Calculated properties

At the r²SCAN level, Ni6BeSi (P4/mmm) shows a V/N of 10.1 Å³/atom.
At the r²SCAN level, RbLiCdSe2 (I-4m2) shows a magnetic moment per atom of 0.00 μB per atom.
According to B3LYP, CuMg2GaS4 (Pmn21) has a calculated minimum direct energy gap of 3.25 eV, a calculated fundamental gap including spin–orbit effects of 3.23 eV, a density of 2.98 g/cm3 and a formation energy with respect to competing phases of 13 meV atom⁻¹.
At the r²SCAN level, CaAgVO4 (Pnma) shows a heat of formation of -2.41 eV atom⁻¹.
According to HSEsol, Ag2HgSiTe4 (I-42m) has a calculated minimum direct energy gap of 0.67 eV, a calculated fundamental gap including spin–orbit effects of 0.43 eV, a density of 6.52 g/cm3 and a formation energy with respect to competing phases of -6 meV atom⁻¹.
According to r²SCAN, the Ti3Al (20-21) surface (P6_3/mmc) has an electron work function of 4.10 eV.
At the HSE level, Na8SnO6 (P6_3cm) shows a calculated bandgap of 2.56 eV.
At the r²SCAN level, the CuCdAlS3 (51-2) surface (Cm) shows a γ_surf of 0.56 J m⁻².
According to r²SCAN, Hf6Fe16Si7 (Fm-3m) has a heat of formation of -0.41 eV atom⁻¹.
At the r2SCAN+rVV10 level, L12 ScIn3 shows a bulk modulus K of 68 GPa.
According to r2SCAN+rVV10, Ba6Bi3O (Cmc2_1) has a heat of formation of -1.40 eV atom⁻¹.
According to r2SCAN's bands fitted to HSE06's (with spin-orbit coupling), MgCdSe2 (Pna21) (temperature: 600, bands: hse06, carriers: electrons, doping: 19) has a HSE06+SOC band gap of the bands used of 2.52 eV.
At the AMSET without the carriers' screening of phonons (r2SCAN's bands fitted to HSE06's, with spin-orbit coupling) level, wolframite-type MgWO4 (P2/c) shows a fraction of electron scattering due to polar phonons in the pure crystal at 900 K of 99 %, an n-type power factor anisotropy at 900 K (AMSET, best-axis peak over worst-axis value at the same doping) of 7.0, a maximum n-type power factor along the best axis at 900 K (AMSET) of 3.0 μW/(cm K²), an electron conductivity σ_n at 900 K (10¹⁹ electrons/cm³, AMSET) of 0.00 S/cm and a μ_e (n = 10¹⁹ cm⁻³, 900 K, AMSET) of 0.0 cm² V⁻¹ s⁻¹.
According to r²SCAN, Zr3Cu4Si4 (Immm) has a shear modulus G of 93 GPa and a Young's modulus of 233 GPa.
At the Boltzmann equation in r2SCAN level, NaSbTeO6 (P-31c) shows a wave-like tunneling fraction of the lattice thermal conductivity at room temperature from the Boltzmann transport equation with r2SCAN of 1.80 %, a ratio of largest to smallest principal lattice thermal conductivity at room temperature from the phonon Boltzmann equation at the r²SCAN level of 10.15, a lattice thermal conductivity along the least conductive direction at room temperature (BTE, r2SCAN) of 1.78 W/(m·K), a mode-averaged phonon linewidth normalized by frequency at room temperature with the r2SCAN meta-GGA of 1.3 % and a r2SCAN direction-averaged lattice thermal conductivity κ_L at room temperature of 12.61 W/(m·K).
According to r2SCAN+U, CaV3O8 (C2/m) (remark: without LO-TO splitting) has a highest phonon wavenumber at q = 0 (without LO–TO splitting) of 975 cm⁻¹.